1. Sn2Ir2Ce (100) in P4/nmm, film thickness 6.6 Å: PBEsol+SOC (remark: doubtful) electronic density of states near the Fermi level (within about 0.2 eV) 2.136 states/eV per atom, maximum local spin moment 0.615 μB, max. abs. orbital moment on a single atom 0.813 μB
2. La2Pd6B in R-3m: DFT (PBEsol) electronic density of states near the Fermi level (within about 0.2 eV) 0.319 states/eV per atom
3. NbMo in P4/nmm: hybrid DFT (HSE06) electronic density of states near the Fermi level (within about 0.2 eV) 0.524 states/eV per atom
4. FeBaN3 (010) in C2/m, film thickness 8.9 Å: DFT (PBEsol) electronic density of states near the Fermi level (within about 0.2 eV) 0.275 states/eV per atom, degree of spin polarisation around EF -42.79 %, maximum local spin moment 0.427 μB
5. marcasite-type nickel diselenide in Pnnm: hybrid DFT (HSE06) electronic density of states near the Fermi level (within about 0.2 eV) 0.395 states/eV per atom
6. tungsten diboride (11-20) in R-3m, film thickness 11.7 Å: DFT (PBEsol) electronic density of states near the Fermi level (within about 0.2 eV) 0.214 states/eV per atom
7. VRu3Si2 in P4/mmm: hybrid DFT (HSE06) electronic density of states near the Fermi level (within about 0.2 eV) 0.224 states/eV per atom, degree of spin polarisation around EF 59.02 %
8. In3AuYb3Ge2 in P-62m: DFT (r2SCAN) (remark: doubtful) electronic density of states near the Fermi level (within about 0.2 eV) 1.181 states/eV per atom
9. Nb2ZrHfSi2 in I4mm: DFT (PBEsol) electronic density of states near the Fermi level (within about 0.2 eV) 0.459 states/eV per atom, GH 63.60 GPa, E_Hill 169.0 GPa, elastic constant C11 207.3 GPa, elastic constant C12 186.7 GPa, elastic constant C13 87.61 GPa
10. Rh2NiAl4 in R-3m, (10-11) surface, 14.1 Å film: DFT (r2SCAN) electronic density of states near the Fermi level (within about 0.2 eV) 0.328 states/eV per atom
11. Ta3MoAs3P in Cm: DFT (PBEsol) electronic density of states near the Fermi level (within about 0.2 eV) 0.381 states/eV per atom, GH 110.3 GPa, E_Hill 279.6 GPa, Poisson's ratio from the Hill-averaged bulk and shear moduli 0.267, longitudinal sound speed in the polycrystalline material 5.523 km/s, polycrystalline transverse sound velocity 3.112 km/s
12. AgPd8, (100) slab, around 8 Å thick, {110} surface in the parent cubic setting, substitutional Co on the outermost Pd sites: DFT (PBEsol) electronic density of states near the Fermi level (within about 0.2 eV) 1.246 states/eV per atom, degree of spin polarisation around EF -77.08 %, maximum local spin moment 2.071 μB
13. VNi2Ga in P4/mmm, (110) surface, 3.7 Å film: DFT (LDA) electronic density of states near the Fermi level (within about 0.2 eV) 1.150 states/eV per atom
14. CuSc2Y (110) in Cmcm, film thickness 4.2 Å: DFT (PBEsol) electronic density of states near the Fermi level (within about 0.2 eV) 1.645 states/eV per atom
15. anti-post-perovskite V3PN (110), film thickness 11.7 Å: DFT (r2SCAN) electronic density of states near the Fermi level (within about 0.2 eV) 0.771 states/eV per atom
16. Ba3LaO4 in I4/mmm: DFT (r2SCAN) electronic density of states near the Fermi level (within about 0.2 eV) 0.234 states/eV per atom